First-principles data

| formula | space group | method | result |
|---|---|---|---|
| RbPdPS4 | I4/mcm | r²SCAN+rVV10 | electric field gradient (EFG) Vzz at rubidium nuclei 3.37 ×10²¹ V/m²; (Vxx − Vyy)/Vzz at the Rb site 0.00; magnitude of the Rb quadrupole coupling constant 10.9 MHz; highest-frequency Rb NQR line 5.45 MHz; electric field gradient (EFG) Vzz at phosphorus nuclei -1.43 ×10²¹ V/m²; (Vxx − Vyy)/Vzz at the P site 0.00 |
| orthorhombic BNa2RbS3 | Pmmn | r²SCAN+rVV10 | electric field gradient (EFG) Vzz at rubidium nuclei -5.39 ×10²¹ V/m²; (Vxx − Vyy)/Vzz at the Rb site 0.02; magnitude of the Rb quadrupole coupling constant 17.4 MHz; highest-frequency Rb NQR line 8.69 MHz; electric field gradient (EFG) Vzz at sodium nuclei 0.75 ×10²¹ V/m²; (Vxx − Vyy)/Vzz at the Na site 0.03 |
| tetragonal BCuIr2Y | P4/mmm | r2SCAN | electric field gradient (EFG) Vzz at yttrium nuclei -8.33 ×10²¹ V/m²; (Vxx − Vyy)/Vzz at the Y site 0.00; electric field gradient (EFG) Vzz at copper nuclei -2.74 ×10²¹ V/m²; (Vxx − Vyy)/Vzz at the Cu site 0.00; magnitude of the Cu quadrupole coupling constant 14.6 MHz; highest-frequency Cu NQR line 7.28 MHz |
| LaYPd4 | Cmcm | r2SCAN | electric field gradient (EFG) Vzz at lanthanum nuclei 2.93 ×10²¹ V/m²; (Vxx − Vyy)/Vzz at the La site 0.00; magnitude of the La quadrupole coupling constant 14.6 MHz; highest-frequency La NQR line 3.12 MHz; electric field gradient (EFG) Vzz at yttrium nuclei -7.39 ×10²¹ V/m²; (Vxx − Vyy)/Vzz at the Y site 0.32 |